First-principles data

Crystal; Space group; System; Functional; Work function [eV]
lithium tin selenide LiSn4Se8; R-3m, no. 166; (02-21)-oriented surface; DFT-r2SCAN; 4.90